First-principles data

[PBEsol] Ruddlesden-Popper Sr5Ti4O13 with 2 Al for Ti and 1 O vacancy in 2 formula units, lowest arrangement found, stress-free, space group C2, the ideal Ruddlesden-Popper cell's axes a ≤ b, single domain at 0 K and fixed strain (remark: the same calculation in r2SCAN+rVV10 missed its lab check; the cell is polar, so this may be a frozen ferroelectric's response): lowest principal static permittivity = 32.4, middle principal static permittivity = 127, highest principal static permittivity = 136
[HSE06 on r2SCAN geometries] amorphous In-Ga mixed oxide with a molar In-to-Ga ratio of 2:1, Ga atom (bonded to 4 O; 3.67 Å from the defect) at interstitial H (charge -1; as H on metal; nearest metals In at 1.7 Å, Ga at 2.6 Å, In at 2.8 Å, In at 3.0 Å and In at 3.4 Å) (remark: such values missed their lab check; a learned potential made the glass; usually not the lowest form at this charge; includes a lasting rearrangement of the glass): quadrupole coupling C_Q of ⁷¹Ga = 26.4 MHz
[HSE06 (partly with r2SCAN force constants) + T-matrix and Boltzmann transport] alpha-alumina, Fe_{i} defect, q = +3, S = 1/2, no electron-phonon scattering, defect density 1e20 cm⁻³, orientational average (remark: the same calculation in r2SCAN missed its lab check on dopants that give free carriers; the defect's scattering is probably a little low; leaves out scattering by the defect's spin or reorientation): reduction of the lattice thermal conductivity at 300 K = 28 %, added thermal resistivity at 300 K = 10 m K/kW
[PBEsol] polar orthorhombic (Pca21) Hf0.5Zr0.5O2 with Ti on 12.5% of the cation sites, clamped to the polar phase's (111) plane at +2% biaxial strain, in its own lowest orientation, one quasi-random Hf14Zr14Ti4O64 cell (remark: not checked against measurements): shortest edge of the pseudocubic cell = 5.022 Å, middle edge of the pseudocubic cell = 5.060 Å, longest edge of the pseudocubic cell = 5.301 Å
[LAK on r2SCAN geometries] amorphous In-Ga mixed oxide with a molar In-to-Ga ratio of 1:5, Ga atom (bonded to 4 O; 2.74 Å from the defect) at interstitial H (charge -1; as H on metal; nearest metals In at 1.7 Å, Ga at 2.3 Å, Ga at 2.7 Å, Ga at 2.9 Å and Ga at 3.0 Å) (remark: such values missed their lab check; a learned potential made the glass; usually not the lowest form at this charge; includes a lasting rearrangement of the glass): quadrupole coupling C_Q of ⁷¹Ga = 11.6 MHz
[LDA] R-type (parallel) bilayer GaS with the stacking sequence AbbA BccB, 4 GPa pressure applied perpendicular to the layers, first letter is the lowest site, anion sites in capitals (remark: not checked against measurements): interlayer spacing between the facing atomic planes = 2.615 Å, electrostatic potential step (vacuum above minus below) = -49.9 mV, interlayer shear mode of rigid layers = 30.5 cm-1, interlayer breathing mode of rigid layers = 54.5 cm-1, mean electrostatic potential at the upper layer's atoms minus the lower's = -50.9 mV
[r2SCAN ΔSCF] amorphous Ga-Zn mixed oxide with a molar Ga-to-Zn ratio of 1:5, Zn atom (with a share of the trapped electrons; neighbours O at 1.94, 2.02 and 2.06 Å; nearest metal Zn at 2.38 Å; 2.4 Å from the defect) at interstitial H (charge -1; as a hydroxyl; nearest metals Zn at 2.3 Å, Zn at 2.3 Å, Zn at 2.4 Å, Zn at 2.4 Å and Zn at 2.5 Å) (remark: not checked against measurements; a learned potential made the glass; it may ionize in a larger cell; metals trap two of the electrons, and in HSE06 such forms are almost never as stable as charge +1; includes a lasting rearrangement of the glass; without the cell's charged background, about 0.2 eV higher per unit of positive charge): core-level Zn 2p binding-energy shift (relative to its element's mean in the defect-free film) = -0.58 eV
[r2SCAN on r2SCAN+rVV10 geometries] amorphous phase of LaAlO3, one H2 molecule, at one cell's bottleneck, in a ring of 2 Al, 4 La and 6 O atoms, centred 1.61 Å from the nearest atom of the undisturbed glass, closest contact H to O 1.61 Å (remark: not checked against measurements; a learned potential made the glass; bonds of the glass change; for the intact gas, which may also react with the glass): barrier to permeation (highest point of the easiest path through the glass, relative to the free gas) = 1.55 eV, barrier to diffusion (highest point of the easiest path through the glass, relative to the lowest site) = 1.43 eV
[r2SCAN with a full core hole] amorphous In-Ga-Zn-O (In:Ga:Zn = 2:2:1), O atom (of a hydroxyl; neighbours Ga at 1.83 Å (which has 4 O), In at 2.18 Å (5 O); H at 0.986 Å; 0.99 Å from the defect) at interstitial H (charge +1; as a hydroxyl; nearest metals Ga at 2.3 Å, Ga at 2.5 Å, Zn at 2.6 Å, In at 2.7 Å and Zn at 3.2 Å) (remark: such values missed their lab check; a learned potential made the glass): shift of the onset of the O K-edge absorption (relative to the same atom without the defect) = 1.10 eV, shift of the centroid of the O K-edge absorption (relative to the same atom without the defect) = 0.82 eV
[harmonic transition-state theory on optB88-vdW//rev-vdW-DF2] the reaction CH3CH(CH3)OH* → CH3C(CH3)OH* + H* on Mo(110) precovered with 10.7 F per nm², 1.12 nm² cell (remark: the same calculation in rev-vdW-DF2 missed its lab check on clean surfaces' barriers; the layer has a lower arrangement that the search missed; the barrier may be too high, as the path starts above the reactants' lowest state; the barrier may be too low, as DFT didn't follow the whole path; may be too fast, as any rise to the separated fragments isn't counted): log10 of the forward rate constant in s⁻¹ (200 °C) = -2.5, log10 of the forward rate constant in s⁻¹ (300 °C) = 0.2, log10 of the forward rate constant in s⁻¹ (400 °C) = 2.2
[PBEsol ΔSCF on r2SCAN+rVV10 geometries] clean Al(111), surface Al atom (bonded to 9 Al, and to Cl of the adsorbate; 0.2 Å above the adsorbate-free surface's top heavy atom) beside reacted SiHCl3 (split into Cl2HSi (on Al) and Cl (on Al)), adsorbed at a surface density of 0.91 × 10¹⁴ per cm² (remark: its lab check passed, but had no case like this; other products may be lower): core-level Al 2p3/2 binding energy (from the Fermi level, calibrated to one measured line) = 73.00 eV, core-level Al 2p3/2 binding-energy shift (relative to the substrate's own line) = 0.36 eV
[r2SCAN+rVV10//rev-vdW-DF2] the reaction AlFI3* → AlFI2* + I* on Al-terminated D023-ZrAl3(110) (remark: this method puts whole depositions too far uphill): reaction energy (each species adsorbed separately) = -1.27 eV
[r2SCAN on HSE06 geometries] zinc-blende gallium arsenide, O_{As}–Se_{As} pair, charge +1, spin 1/2, about Cs symmetry, nucleus: As with 4 Ga at 2.45 to 2.47 Å, 10.24 Å from the atom with the most spin (remark: this charge is never the stable one): net spin on the atom (in its Voronoi cell) = 0.005 electrons
[r2SCAN molecular dynamics] antimony telluride, primary knock-on tellurium atom, tetradymite-type (R-3m), 3-fold Sb coordination of the PKA, 140 atoms, 0 K, r2SCAN+rVV10 lattice constants, PKA direction [0.93 -1 0.07 -0.01] in four-index hexagonal notation, 36° from the nearest PKA→neighbour bond vector, passing 1.8 Å from the Sb atom 2.4 Å along its path, one run with E_PKA = 8.29 eV: number of vacant Sb sites left = 0.00, number of vacant Te sites left = 1, number of atoms left out of place (interstitial, shifted or on another element's site) = 2, number of atoms that took a like atom's site = 0.00, final distance of the struck atom from its site = 4.4 Å
[r²SCAN] cubic copper (space group Fm-3m), pair of Co atoms, each substituting for Cu,, 108-site supercell, 3.58 Å apart on lattice sites 3.57 Å apart, 4 shared host neighbours, parallel moments (remark: this method missed its lab check on indium's pairs in Cu and Ag; a lower filling of the d orbitals may be missing): binding energy (positive if they attract) = 0.019 eV
[r2SCAN + transition-state theory with a kT/h prefactor] dangling-bond center P2O≡In• near the interface between HfO2 and an In-terminated InP(001) substrate, 0.9 Å into the InP from interface 2, the lower cation-terminated (001) face of InP against HfO2, total charge 0, reaction: In-H → bare In + H in a nearby bond (remark: one path at one site in one model; the bonds that change differ from those named; the products have a lower arrangement; not checked against measurements): log10 of the zero-point-corrected reverse rate per second (at 125 °C) = 4.0, log10 of the zero-point-corrected reverse rate per second (at 400 °C) = 7.9
[PBEsol] Hf0.5Zr0.5O2 (polar orthorhombic Pca2₁) doped with Ba on 6.25% of the cation sublattice and charge-balanced by vacancies on 3.12% of O sites, 0% biaxial strain relative to the polar phase's (001) plane, lowest-energy orientation for this phase, one Hf15Zr15Ba2O62 SQS cell (remark: not checked against measurements): energy relative to the polar Pca21 film = 0.0 meV per formula unit
[ωB97M-V/C-PCM//B3LYP-D4] OH⁻ attack on the Si-Si bond of SiH2(NH2)-SiH3 in water (cluster model of silicon-rich silicon nitride), plus 3 explicit H2O, etchant conc. 1 M, proceeding associatively (remark: this method missed its lab check): Gibbs energy of the reactant complex relative to the separated reactants (25 °C) = 31.0 kJ/mol, Gibbs energy of the first transition state relative to the separated reactants (Si-O forms and H transfer, 25 °C) = 39.9 kJ/mol, Gibbs energy of the first intermediate relative to the separated reactants (adduct, 25 °C) = 13.1 kJ/mol, Gibbs energy of the second transition state relative to the separated reactants (Si-Si breaks, 25 °C) = 19.8 kJ/mol, Gibbs energy of the second intermediate relative to the separated reactants (with the bond broken and a new group on the center, 25 °C) = -8.3 kJ/mol, Gibbs energy of the third transition state relative to the separated reactants (H transfer, 25 °C) = 0.6 kJ/mol
[ωB97M-V//r2SCAN+rVV10] hydroxylated m-HfO2(-111) with 2.3 terminal and 2.3 bridging OH groups per nm², reaction O-H* + O-Zr(OH)3* → (O)2Zr(OH)2* + H2O (condensation; following O-H* + ZrCl4 → O-ZrCl3* + HCl and then O-ZrCl3* + H2O → O-ZrCl2(OH)* + HCl and then O-ZrCl2(OH)* + H2O → O-ZrCl(OH)2* + HCl and then O-ZrCl(OH)2* + H2O → O-Zr(OH)3* + HCl; the grafted Zr is bonded to two O and one OH of the surface), in-plane supercell area 1.31 nm² (remark: not checked against measurements): reaction energy (to the separated products) = 2.20 eV, reaction energy (to the separated products, at the best site found) = 1.98 eV, reaction energy (to the adsorbed products, before desorption) = 0.91 eV, desorption energy of the gaseous product = 1.29 eV
[r²SCAN] trigonal Al3Cu2 (space group P-3m1), freestanding nanowire (growth direction [2-1-10], diameter 1.16 nm), modeled as a periodic Al18Cu12 cell of 30 atoms (remark: not checked against measurements; magnetic here, unlike the bulk, perhaps spuriously): excess energy over the bulk crystal (0 K) = 0.500 eV/atom, excess energy per nominal surface area (0 K) = 1.61 J/m²
[HSE06 on r2SCAN geometries] amorphous In-Zn mixed oxide with a molar In-to-Zn ratio of 1:2, O atom (bonded to 2 In and 2 Zn; 2.61 Å from the defect) at an O vacancy with one H 2.9 Å away (charge -1; as H on metal; the missing O was bonded to 1 In and 3 Zn; the metals nearest to the vacant site are Zn at 1.5 Å, Zn at 1.6 Å, Zn at 1.9 Å, In at 2.7 Å and In at 2.9 Å) (remark: such values missed their lab check; a learned potential made the glass; metals trap two of the electrons, and in HSE06 such forms are almost never as stable as charge +1): quadrupole coupling C_Q of ¹⁷O = 1.94 MHz
[ωB97M-V//ωB97X-D3(BJ)] gas-phase dissociative ionization e⁻ + CoEt(CO)4 → CoEt(CO)3⁺ + CO + 2 e⁻ (remark: not checked against measurements; far from the other functionals; the double hybrid and the other functionals disagree): thermochemical threshold energy at 0 K = 7.66 eV
[HSE06 on r2SCAN geometries] amorphous In-Ga mixed oxide with a molar In-to-Ga ratio of 1:1, In atom (bonded to 6 O; to 5 O without the defect; 2.64 Å from the defect) at interstitial H (charge -1; as a hydroxyl; nearest metals Ga at 2.6 Å, In at 2.6 Å, In at 2.6 Å, Ga at 3.1 Å and In at 3.2 Å) (remark: such values missed their lab check, which had only other elements; a learned potential made the glass; it may ionize in a larger cell; metals trap two of the electrons, and in HSE06 such forms are almost never as stable as charge +1; includes a lasting rearrangement of the glass): quadrupole coupling C_Q of ¹¹⁵In = 124 MHz
[r²SCAN] cubic AlOs (space group Pm-3m), unsupported 1.48-nm-thick nanosheet with (110) faces, made, thickness of 7 atomic planes (remark: not checked against measurements): excess energy over the bulk crystal (0 K) = 0.300 eV/atom, excess energy per nominal surface area (0 K) = 2.65 J/m²